Q: What does r2SCAN give for a neutral P-on-Fe antisite in Nb4FeP (#124) (24 atoms per supercell)?
A: The mean outward NN displacement Δr around the defect is 0.021 Å and the largest atomic shift in the host crystal is 0.034 Å.